Compound	Symmetry	Functional	Cohesion energy [eV atom⁻¹]	experimental value
indium sulfide bromide	C2/m, monoclinic	AFQMC	3.188	-
ZnCN2	I-4m2	AFQMC	4.747	-
Te2AsPCl2	Pm	AFQMC	2.605	-
Be3MgH4F4	C2, monoclinic	AFQMC	3.867	-
wurtzite beryllium oxide	P63mc, hexagonal	AFQMC	6.193	cohesive energy 1172 kJ/mol (heats of formation)
Mg2Cl3Br	Pmm2, orthorhombic	AFQMC	3.424	-
CsI2Cl	R-3m, rhombohedral	AFQMC	2.106	-
AlInBP3	Cm, monoclinic	AFQMC	4.137	-